First-principles data

HfSi3O8 in C2/m, on the lattice of GeSi3O8 | WC | calculated band gap: 3.56 eV
CdPbSi in P6_3/mmc | DFT (LDA) | calculated band gap: 0.00 eV
W3SnSSe7 in P3m1, biaxial ε_∥ = -1.6%, (0001) plane | PBE+D3(BJ) | calculated band gap: 0.00 eV
In3GaO6 in R3, shear strain of +2.25% between the [0001] and [11-20] directions | PBE0@PBE | calculated band gap: 3.32 eV
Hf2SnSiO8 in I-4m2, +2% biaxial strain in the (001) plane | TASK | calculated band gap: 5.13 eV
Nb2O5 in Pmm2 | HSE06@PBE | calculated band gap: 3.32 eV; vs experiment: Nb2O5 (phase not stated): band gap 3.4 eV (n-type)
hexagonal BaZrSe3 in P63/mmc | optB88-vdW | calculated band gap: 0.00 eV
MnFeIn4O8 in F-43m, biaxial ε_∥ = +2%, (001) plane | AM05 (remark: not the ground state) | calculated band gap: 0.00 eV
PtSnNb2Se8 in P3m1, lattice parameters set to PtSnV2Se8 values | DFT-HSE06 | calculated band gap: 0.00 eV
SnV4Ge5 in I-4, lattice parameters set to SnSi4Ge5 values | AM05 | calculated band gap: 0.00 eV
HfTi2TaSi4 in Pmmm, under 16 GPa | SCAN | calculated band gap: 0.00 eV
ScAlAs2 in P4/mmm | DFT-HSE06 | calculated band gap: 0.00 eV
cubic perovskite PbTiO3 | GW (G₀W₀@PBE) | calculated band gap: 2.84 eV
BaSrHf2O6 in P4/mmm, biaxial ε_∥ = -0.8%, (110) plane | DFT-PBEsol | calculated band gap: 3.54 eV
NaLiHg2Te2 in P-3m1 | DFT (LDA) | calculated band gap: 0.00 eV
cubic KBH4 in F-43m, uniaxially strained by +2% along [110] | HSE06@PBE | calculated band gap: 7.42 eV